Task: estimate the ωB97X-D3(BJ) result for the gas-phase ligand exchange InH(CH3)2 + BH3 → InH2(CH3) + BH2CH3.
Answer: In-C distance (reacting bond in the first reactant) 2.15 Å, In-C Mayer bond order (reacting bond in the first reactant) 1.02, Hirshfeld charge on the In in the first reactant 0.55 e, B-H distance (reacting bond in the second reactant) 1.20 Å, B-H Mayer bond order (reacting bond in the second reactant) 0.98 and Hirshfeld charge on the B in the second reactant 0.18 e

Task: estimate the ωB97X-D3(BJ) result for the gas-phase insertion In(CH3)3 + SiHCl → In(SiHClCH3)(CH3)2.
Answer: In-C distance (reacting bond in the first reactant) 2.15 Å, In-C Mayer bond order (reacting bond in the first reactant) 1.03 and Hirshfeld charge on the In in the first reactant 0.60 e

Task: estimate the ωB97X-D3(BJ) result for the gas-phase protonolysis TS for In(CH₃)₃ + CH₃SH → In(CH₃S)(CH₃)₂ + CH₄ (singlet path).
Answer: In-C distance (breaking bond) 2.36 Å, In-C Mayer bond order (breaking bond) 0.59, H-S distance (breaking bond) 1.58 Å, H-S Mayer bond order (breaking bond) 0.57, In-S distance (forming bond) 2.62 Å and In-S Mayer bond order (forming bond) 0.49